wurtzite gallium nitride (P63mc, no. 186), Co at the Ga position (Co_Ga), charge +1, spin 5/2, about C3v symmetry, nucleus: Co with 4 N at 1.90 to 1.91 Å, part of the defect and with the most spin by r²SCAN on HSE06 geometries (remark: not checked against measurements) => quadrupolar coupling constant CQ of ⁵⁹Co 3.84 MHz
diamond-cubic germanium, substitutional Co (Co_Ge), at the measured lattice, charge -1, spin 1, about C3v symmetry, nucleus: Co with 4 Ge at 2.36 to 2.39 Å, part of the defect and with the most spin by DFT-HSE06 (remark: not checked against measurements; sensitive to the k-mesh; rough, as it's sensitive to the k-mesh) => quadrupolar coupling constant CQ of ⁵⁹Co 31.0 MHz, EFG asymmetry parameter η 0.00